{"compound": "interstitial O in a stack of monoclinic HfO2(010) between Mo(110) electrodes with 5.6 more O per nm²", "system": "sheet concentration of 9.4×10¹³ cm⁻² in monoclinic-phase HfO2, located 10.1 Å from the electrode's outer atomic plane at interface 1", "method": "r2SCAN meta-GGA", "remark": "one site in one model; the defect moves or rebonds away from this site", "defect charge state q at the Fermi level of the electrode [e]": -2, "defect-induced gain in Bader electrons of the electrode": -0.78, "oxygen Bader charge [e]": -1.32, "closest-neighbor bond length of the O atom, to Hf [angstrom]": 2.03}
{"compound": "V_O in a TiN(001)-electrode stack of amorphous HfO2", "system": "interface #1, 7.0 Å from the electrode's outermost atomic layer, in amorphous HfO2, CN = 3 (Hf), 8.6×10¹³/cm²", "method": "r2SCAN meta-GGA", "remark": "one site in one model", "defect charge state q at the Fermi level of the electrode [e]": 0.00, "defect-induced gain in Bader electrons of the electrode": 0.03, "shortest Hf–Hf interatomic distance across the vacancy [angstrom]": 3.13}